## FeNi3Zn3O8 (R-3m)
r²SCAN results
theoretical gap between filled and empty bands at the mesh's k-points, which can be wider than the band gap (0 if under 0.1 eV): 0.00 eV

## Gd2FeGa8 (P4/mmm)
PBE+U results
theoretical gap between filled and empty bands at the mesh's k-points, which can be wider than the band gap (0 if under 0.1 eV): 0.00 eV